When the cobalt (3-1-20) surface (space group P6_3/mmc, No. 194) (non-reconstructed, misoriented from (10-10), terraces capped by a narrowly spaced plane pair, second most energetically favorable edge termination at the PBEsol level, its lowest-coordination site being Co with 5 nearest neighbors) is calculated with RPBE on rescaled PBEsol geometries (remark: not checked against measurements), the WF is 4.1 eV. Experiment gives Co (hcp, P63/mmc) a work function of 5 eV.